DFT results

Task: estimate the r²SCAN result for Mg12PdIn3 in P4/mmm.
Answer: electronic DOS in a window of about ±0.4 eV centered on the Fermi energy 0.383 states/eV per atom

Q: What does HSE06+D3(BJ) give for Hf3 Pt1 Se8 in C2/m?
A: The calculated max. energy gap near EF is 0.929 eV and the calculated highest occupied to lowest unoccupied eigenvalue gap is 0.929 eV.

Task: estimate the LDA result for Hg substituting for In (next to 5 In and 6 Pd) in In1 Pd1 in C2/m (site fraction 1/15) (remark: doubtful: it includes the strain energy of another functional's geometry).
Answer: energy of substitution 0.28 eV

Task: estimate the r²SCAN result for Ba1 Fe2 Si2 (101) in I4/mmm (7.6 Å thin film) (remark: doubtful: the reference from which the result counts may be unsound).
Answer: surface energy σ 0.55 J m-2